DFT results

Task: estimate the DFT-PBEsol result for dihafnium nitride (P3̄m1).
Answer: modulus of rigidity 93 GPa and Young's modulus 238 GPa

Task: estimate the r2SCAN+rVV10 result for Ga₃Se₂S (C2/m).
Answer: modulus of rigidity 16 GPa and Young's modulus 41 GPa